Formula, Symmetry, Case, Functional, Lowest ω_opt(Γ) (< 0 if imaginary) [1/cm]
CdHgSe2, P3m1, -1.5% uniaxial strain along [1-100], Stillinger-Weber (force field), 58.49
CdCl2, R-3m, -0.75% biaxial strain in the (0001) plane, r²SCAN+D3(BJ), 137.0